Simulation summary

r²SCAN run on gold in place of an iridium atom in amorphous Ir45Ta55, averaged over the different sites (remark: this method missed its lab check; a learned potential made the glass; only 2 sites gave a value; sites were chosen for an easy hop of the host's atom) finished: ΔE_a vs Ir self-diffusion, vacancy hop (barrier difference − binding) = -0.41 eV
r²SCAN run on beryllium in place of an iridium atom in amorphous Ir45Ta55, averaged over the different sites (remark: this method missed its lab check; a learned potential made the glass; only 2 sites gave a value; sites were chosen for an easy hop of the host's atom) finished: ΔE_a vs Ir self-diffusion, vacancy hop (barrier difference − binding) = 0.35 eV